Simulation summary

GFN1-xTB (tight binding) run on In4N3P (space group Cm), +0.8% (001) biaxial strain finished: E_strain = 0.849 meV atom⁻¹, average in-plane stress (tensile positive) = 0.868 GPa
GGA-PBEsol run on Pt2CuAl (space group P2/m) finished: average volume per atom = 14 A^3/atom
r²SCAN run on cubic SrVO3 finished: cell parameter a = 3.829 Å, density = 5.520 g/cm^3, average nearest-neighbor distance ⟨d_NN⟩ = 2.073 Å; vs measured: a = 3.842 Å (cubic perovskite, powder X-ray diffraction)
r2SCAN+SOC run on CsOsF6 (space group R-3m), -0.5% uniaxial strain parallel to [1-100] finished: highest spin magnetic moment among all atomic sites = 2.219 μB, largest magnitude of the atomic orbital moment μ_L = 0.105 μB